First-principles data

With PBEsol, we obtain for H2Cd2O2BrCl [P3m1] (1:1 superlattice) a ΔH_f of -1.11 eV atom⁻¹.
With rev-vdW-DF2, we obtain for WMoSeSTe2 [P3m1] (2:2 superlattice) (remark: doubtful: the gap is so narrow that the bands may be inverted) a conduction-band effective mass of 0.99 m_e.
With LDA, we obtain for MoTeSe [R3m] a computed bandgap energy of 0.53 eV.
With HSEsol, we obtain for a two-dimensional (2D) nanosheet of GeSb2Se4 a computed E_g^dir of 0.577 eV.
Calculations on a two-dimensional (2D) nanosheet of Sb2SeTe2 (two monolayers stacked with a 180° twist, selenium above antimony) with HSE06 (remark: doubtful) yield an EA of 4.00 eV.
With PBEsol, we obtain for Sn4TeSeS6 [C2] (1:1 superlattice) a conduction-band effective mass of 0.25 m_e.
With rev-vdW-DF2, we obtain for a two-dimensional (2D) nanosheet of PtTe (bilayer, parallel stacking, Te over Te) a D(E) averaged from about 0.2 eV below to about 0.2 eV above E_F of 0.559 states/eV per atom and a binding energy per unit area between the two layers of 0.346 J/m2.
Calculations on In3GaTeSeS2 [P3m1] (1:1 superlattice) with PBE+D3(BJ) yield a conduction-band effective mass of 0.11 m_e.